First-principles data

crystal  space group  functional  result  lab value
rhombohedral BiSbTe₃  R3m  r²SCAN+rVV10  m* of holes parallel to the (001) plane 0.16 m0; effective mass of holes in the c direction 0.40 m0  BiSbTe3 (R-3m): hole mass 0.14 m_e (single crystal, cyclotron mass, field normal to sample surface, p-type metallic sample, Shubnikov-de Haas oscillations), hole mass 0.14 m_e (single crystal, cyclotron mass, p-type metallic sample, Shubnikov-de Haas oscillations)
tetragonal Rb₂NaFeOF₅  I4mm  r²SCAN+U shifted to the HSE06 gap  refractive index perpendicular to the c axis at 589 nm 1.54; refractive index nc at 589 nm 1.78  -
Ba4Ir2CuZn  P-6m2  r²SCAN+rVV10  ħω_p 2.17 eV; Fermi velocity vF (rms) 3.01 ×10⁵ m/s; product of resistivity and mean free path 33.6 ×10⁻¹⁶ Ω m²; minimum unscreened plasma frequency 1.97 eV; largest intraband plasma frequency 2.27 eV; resistivity scaling figure of merit ρλ for the best axis 31.5 ×10⁻¹⁶ Ω m²  -
NpO2  Fm-3m  DFT (r2SCAN)  B/G ratio 3.06; longitudinal wave speed cL 5.23 km/s; shear wave velocity 2.50 km/s; average acoustic velocity 2.81 km/s; TD 352 K; minimum lattice contribution to the thermal conductivity 1.0 W m-1 K-1  -
orthorhombic Sr₄SbBr₅  Immm  r²SCAN+rVV10  volume 35.7 Å^3/atom  -
trigonal LaY₂Rh₃  P3̄m1  DFT (r2SCAN)  Rh 4d electron count per atom (filled states) 8.4; occupied Rh 4d band centre relative to EF -2.31 eV  -
orthorhombic Ni₂Pt  Pnma  DFT (r2SCAN)  μ_Pt 0.27 μB  -
orthorhombic Na₂TlCl₃  Pmc2₁  r²SCAN+rVV10  splitting of the top two valence bands 0.51 eV  -
Tl2CaCeSe4  P2/m  r²SCAN+rVV10  Tl 6s electron count per atom (filled states) 1.9; occupied Tl 6s band center relative to the valence band maximum -4.49 eV; Tl 6p electron count per atom (filled states) 1.0; Ce 5d electron count per atom (filled states) 2.1; Ce 4f electron count per atom (filled states) 1.0; occupied Ce 4f band center relative to the valence band maximum -1.22 eV  -
triclinic C₁₀H₁₅ClN₄O₂S  P1̄  r²SCAN+rVV10  B/G ratio 3.28; longitudinal wave speed cL 3.53 km/s; shear wave velocity 1.65 km/s; average acoustic velocity 1.85 km/s; TD 260 K; minimum lattice contribution to the thermal conductivity 0.84 W m-1 K-1  -
orthorhombic Mn₃P  Cmcm  DFT (r2SCAN)  elastic tensor component C11 209 GPa; elastic tensor component C12 28.6 GPa; elastic tensor component C13 83.1 GPa; elastic tensor component C22 224 GPa; elastic tensor component C23 30.6 GPa; elastic tensor component C33 209 GPa  -
tetragonal TaMnPt₂  P4/mmm  DFT (r2SCAN)  N(EF) including spin-orbit coupling 0.29 per eV per atom; SOC-corrected cohesive energy 5.88 eV/atom  -